Simulation summary

Formula	Symmetry	Functional	Result
Al$_2$LiMg$_3$Zn$_6$	R3m	MACE-MPA-0 (machine-learned potential)	transverse speed of sound in a polycrystal 2.692 km/s; elastic Debye temperature 347.0 K
Co$_2$FeRuSc$_2$Zr$_2$	I4mm	AM05	volume 15.4 Å³ per atom